[DFT-r2SCAN] LaPt2ZnSi in P4/nmm, v_{La}⁰, 30-atom supercell: average outward displacement of the defect's nearest neighbors = -0.036 Å, max. displacement of host atoms = 0.143 Å
[DFT-r2SCAN] SrAgZnSi2 in I-4m2: mean atomic volume = 19.6 Å³/atom
[DFT-PBEsol] NaLaS2O8 in P-1, Sr_{La}, substituted fraction x = 1/4: a-axis length = 6.440 Å, b-axis lattice constant = 6.777 Å, c-axis length = 7.121 Å, mean dopant–neighbour distance over the 10 closest atoms = 2.656 Å, change in average atomic volume = 1.277 %
[DFT-r2SCAN] Hf8Al3GaS2 in P1: ρ_calc = 10.26 g/cc, average nearest-neighbour interatomic distance = 2.490 Å, a-axis length = 6.032 Å, b-axis lattice constant = 6.934 Å, c-axis length = 6.967 Å, average Ga nearest-neighbor distance = 2.508 Å